First-principles data

Formula & System & Method & Remark & Result \\
\hline
In-Ga-Zn oxide (amorphous, 3:1:1 metal atomic ratio) & O atom (bonded to 3 In and 1 Ga; 2.94 Å from the defect) at an O vacancy holding one H (charge -1; as H on metal; the missing O was bonded to 2 In and 2 Zn; nearest metals Zn at 1.9 Å, In at 2.2 Å, In at 2.3 Å, Zn at 2.3 Å and Zn at 3.0 Å) & r²SCAN & not checked against measurements; a learned potential made the glass; it may ionize in a larger cell; metals trap two of the electrons, and in HSE06 such forms are almost never as stable as charge +1; without the cell's charged background, about 0.2 eV higher per unit of positive charge; with the core hole its sign may differ & initial-state O 1s core-level binding energy shift relative to the O average in the defect-free film -0.08 eV; initial-state O 1s core-level binding energy shift relative to the same atom in the defect-free structure 0.06 eV \\
interstitial oxygen in amorphous indium zinc oxide (In:Zn = 5:1) & site where it relaxes to a peroxide ion at charge 0, O bonded to In (2.13, 2.21 Å) and its partner O to In (2.14, 2.33, 2.63 Å), EF at the conduction band bottom, against ½O2 & r²SCAN & a learned potential made the glass; not checked against measurements, and a related check on crystals missed; a single hole may be bound too weakly; one site in one model; includes a lasting rearrangement of the glass & defect formation energy E^f[X^q] for q = -1 0.68 eV \\